Computed values

Ba2Ca6Rh in Fm-3m by r2SCAN+rVV10 => Wulff shape elongation 1, flatness of the equilibrium crystal shape 1, surface energy weighted by Wulff facet area fractions 0.47 J m-2, formation energy at a particle size of 5 nm 0.042 eV atom⁻¹, degree of sphericity of the equilibrium crystal habit 0.94
NdPt₃Be₂ in P6/mmm, No. 191 by r2SCAN => compression modulus 173 GPa
beta′-As₂Te₃ by the study of doping limits (r2SCAN+rVV10, against HSE06's band edges) => E_C − E_F at the n-type doping limit 0.28 eV, p-type dopability limit above the valence band edge -0.08 eV
NiRh2Zn in Fm-3m by r2SCAN => atomic volume 12.9 A^3/atom
HfGeO4 in I41/a by G₀W₀@r2SCAN, before the exciton => theoretical E_g (G0W0, no excitonic correction) 6.90 eV
Sc₄Co₄Ge₇ in I4/mmm, No. 139 by r2SCAN => modulus of elasticity in shear 87 GPa, modulus of elasticity 212 GPa
HfNiSb in P63/mmc, no spin by r2SCAN => formation enthalpy -0.58 eV atom⁻¹
LaGeAsO₆ in P312, No. 149, neutral vacancy on the O sublattice, under oxygen-rich conditions by r2SCAN => E_f 4.14 eV